Q: What does vdW-DF-cx give for a neutral titanium-on-indium antisite in hexagonal Ti3Rh2In3 (space group P-62m) (supercell size: 24 atoms, reference: pure elements) (remark: doubtful: it includes the strain energy of another functional's geometry)?
A: The ΔEf is 0.76 eV.

Task: estimate the HSE06 hybrid DFT result for a neutral lead-on-selenium antisite (site 3 of 4) in triclinic MgPb7Se8 (space group P-1) (supercell size: 32 atoms, reference: pure elements) (remark: doubtful: it includes the strain energy of another functional's geometry).
Answer: ΔEf 3.32 eV

Q: What does r2SCAN meta-GGA give for a neutral gallium-on-antimony antisite in rhombohedral GaSb (space group R-3m) (Ga-rich limit, 28-atom supercell)?
A: The ΔEf is 0.74 eV.

Task: estimate the DFT (PBEsol) result for a neutral silicon-on-cobalt antisite in rhombohedral CoPdSi4 (space group R-3m) (supercell size: 24 atoms, reference: pure elements).
Answer: ΔEf 3.55 eV

Task: estimate the MACE-MPA-0 (machine-learned potential) result for a neutral copper-on-gallium antisite in tetragonal Ta4CuGa (space group P4/mcc) (supercell size: 24 atoms, reference: pure elements).
Answer: ΔEf 1.02 eV

Task: estimate the DFT (PBEsol) result for a neutral missing palladium atom in orthorhombic Cs2PdAuO4 (space group Amm2) (supercell size: 32 atoms, reference: pure elements).
Answer: ΔEf 3.44 eV

Task: estimate the r²SCAN+D3(BJ) result for the neutral arsenic self-interstitial in trigonal Ga3NPAs (space group P3m1) (supercell size: 36 atoms, reference: pure elements) (remark: doubtful: the cells may differ in a second way, such as a distortion that only some of them made, so their differences needn't come from the stated change).
Answer: ΔEf 0.06 eV

Task: estimate the HSE06 hybrid DFT result for neutral hydrogen in an interstitial position in hexagonal LaPdGa (space group P-6m2) (supercell size: 36 atoms, reference: pure elements) (remark: doubtful: it includes the strain energy of another functional's geometry).
Answer: ΔEf -0.32 eV

Q: What does r2SCAN meta-GGA give for a neutral titanium-on-molybdenum antisite (site 1 of 4) in orthorhombic TiNbMo6 (space group Amm2) (supercell size: 32 atoms, reference: pure elements)?
A: The ΔEf is 0.02 eV.

Task: estimate the r2SCAN meta-GGA result for a neutral silicon-on-iridium antisite in tetragonal SrIrSi (space group P4/nmm) (supercell size: 24 atoms, reference: pure elements).
Answer: ΔEf 2.67 eV

Task: estimate the vdW-DF-C09 result for a neutral missing oxygen atom (next to 2 Mn and 1 Ti) in monoclinic TiMnO4 (space group P2_1/c) (supercell size: 36 atoms, reference: pure elements) (remark: doubtful: it includes the strain energy of another functional's geometry).
Answer: ΔEf 3.48 eV

Task: estimate the SevenNet-l3i5 (machine-learned potential) result for a neutral Ni-on-In antisite (11-fold site) in Sc3Ni2In4 (space group P-6) (27-atom cell, from the pure elements).
Answer: ΔEf 0.23 eV

Task: estimate the r²SCAN+SOC result for a neutral Pt vacancy (site 1 of 4) in Pt9Sn2Bi (space group P4/mmm) (24-atom cell, from the pure elements) (remark: doubtful: it includes the strain energy of another functional's geometry).
Answer: ΔEf 0.10 eV

Task: estimate the r2SCAN meta-GGA result for a neutral missing calcium atom in orthorhombic Sr2CaIr (space group Pnma) (supercell size: 32 atoms, reference: pure elements).
Answer: ΔEf 2.02 eV

Q: What does r²SCAN+SOC give for a neutral W-on-Ti antisite (site 3 of 4) in Ti4WAl2C3 (space group R3m) (40-atom cell, from the pure elements) (remark: doubtful: it includes the strain energy of another functional's geometry)?
A: The ΔEf is 1.05 eV.

Task: estimate the r2SCAN meta-GGA result for a neutral aluminum-on-iron antisite (site 1 of 3) in tetragonal Fe3ZnAl4 (space group P4/mmm) (supercell size: 32 atoms, reference: pure elements) (remark: doubtful).
Answer: ΔEf 0.32 eV

Task: estimate the DFT (PBEsol) result for a neutral Sn vacancy (site 2 of 2) in CrPd12Sn3 (space group P4/mmm) (32-atom cell, from the pure elements).
Answer: ΔEf 3.58 eV

Task: estimate the r²SCAN+D3(BJ) result for a neutral missing chlorine atom (4-fold site) in monoclinic Cs2AgCl7 (space group C2/m) (supercell size: 30 atoms, reference: pure elements) (remark: doubtful: it includes the strain energy of another functional's geometry).
Answer: ΔEf 1.28 eV

Q: What does MACE-MPA-0 (machine-learned potential) give for a neutral Hf vacancy in a sheet of Ag2HfCl6 (36-atom cell, from the pure elements)?
A: The ΔEf is 9.31 eV.

Task: estimate the PET-OMat-S (machine-learned potential) result for a neutral magnesium-on-lead antisite (next to 2 S and 4 Se) in monoclinic MgPbSSe (space group P2/m) (supercell size: 32 atoms, reference: pure elements).
Answer: ΔEf -1.37 eV

Task: estimate the r2SCAN meta-GGA result for a neutral missing magnesium atom (next to 8 Mg, 5 Pt and 2 Zr) in orthorhombic Mg3ZrPt2 (space group Pmc2_1) (supercell size: 24 atoms, reference: pure elements).
Answer: ΔEf 2.03 eV

Task: estimate the r²SCAN+D4 result for a neutral missing gallium atom (site 2 of 2) in orthorhombic InGa4N5 (space group Imm2) (supercell size: 30 atoms, reference: pure elements) (remark: doubtful: it includes the strain energy of another functional's geometry).
Answer: ΔEf 7.62 eV

Q: What does MACE-MPA-0 (machine-learned potential) give for a neutral Ir vacancy (next to 2 Co and 10 Ir) in Ir3Co (space group Pmmm) (32-atom cell, Ir-rich)?
A: The ΔEf is 2.11 eV.

Task: estimate the HSE06 hybrid DFT result for a neutral rhodium-on-indium antisite in tetragonal IrRhIn2 (space group P4/mmm) (supercell size: 32 atoms, reference: pure elements) (remark: doubtful: it includes the strain energy of another functional's geometry).
Answer: ΔEf 1.52 eV